| Formula | Space group | System | Functional | Remark | E_f [eV atom⁻¹] |
|---|---|---|---|---|---|
| AgCa₂LiCl₆ | No. 146 | - | PET-MAD-S 1.6 (machine-learned potential) | - | -2.18 |
| Sc₄SeS₄ | No. 12 | - | DFT-PBEsol | - | -1.95 |
| SnNiTmLi | No. 216 | - | MS0 | - | -0.52 |
| TiMg₂PN₄ | No. 42 | - | vdW-DF-C09 | doubtful: it includes the strain energy of another functional's geometry | -1.24 |
| BeHg₅S₃Se₃ | No. 156 | - | N12 | - | -0.16 |
| TiHf2TaSi4 | Pmmm | - | DFT-r2SCAN | - | -0.39 |
| Pd₆TaSb | No. 123 | - | DFT-r2SCAN | - | -0.42 |
| AlTaNb | No. 194 | - | DFT-r2SCAN | - | -0.22 |
| Cs4Cu2PSb | Amm2 | - | DFT-PBEsol | - | -0.31 |
| Al₃InAsPSb₂ | No. 24 | - | DFT-r2SCAN | - | -0.36 |
| BaSm2Se3 | P-3m1 | - | PET-OMat-S (machine-learned potential) | - | -1.87 |
| AgIn | P4mm | started as P4mm | DFT-PBEsol | - | 0.01 |
| Zr₄HfInN₄ | No. 8 | - | DFT-PBEsol | - | -1.02 |
| Ta3VCrN5 | R3m | - | DFT-PBEsol | - | -0.96 |
| Pt₄CoGe₃ | No. 139 | - | SOGGA | - | -0.19 |
| CClN | P4/nmm | - | OFR2 | doubtful: it includes the strain energy of another functional's geometry | 0.33 |
| Co2IrAl4 | R-3m | - | optPBE-vdW | - | -0.61 |
| Ag2Cu4Al | Imm2 | - | SOGGA | - | -0.01 |
| HgKF₃ | No. 221 | - | PET-MAD-S 1.6 (machine-learned potential) | - | -2.14 |
| CrTi₈ | No. 139 | - | mBEEF | doubtful: it includes the strain energy of another functional's geometry | 0.14 |
| SnCd₅Se₄Te₂ | No. 25 | - | PET-OMAD-S (machine-learned potential) | - | -0.25 |
| ZnNa₂Br₄ | No. 65 | - | DFT-r2SCAN | - | -1.54 |
| Au2AlBSe4 | I-4 | - | PET-OMAD-S+D3(BJ) (machine-learned potential) | - | -0.12 |
| InPd₆Y₂ | No. 164 | - | DFT-PBEsol | - | -0.71 |
| LiScPb2O6 | R3 | - | DFT-HSE06 | - | -1.72 |
| CrRh2Sn | I4/mmm | - | DFT-PBEsol | - | -0.31 |
| CaCo2Sn2 | I4/mmm | - | LAK | doubtful: it includes the strain energy of another functional's geometry | 0.14 |
| Al₂MgCo₄Mn | No. 47 | - | DFT-r2SCAN | doubtful | -0.22 |
| Co4PtFe | Pmm2 | - | DFT-PBEsol | - | -0.01 |
| Ge3Sn5 | Fmm2 | - | DFT (LDA) | doubtful: it includes the strain energy of another functional's geometry | 0.04 |
| SiGeO₄ | No. 14 | - | DFT-PBEsol | - | -2.29 |
| Au₃PdNaC₆N₆ | No. 149 | - | vdW-DF3-opt2 | doubtful: it includes the strain energy of another functional's geometry | 0.36 |